Simulation summary

At the DFT (PBEsol) level, NiAl₃Co₄ in #71 shows a volume of 11 Å3/atom.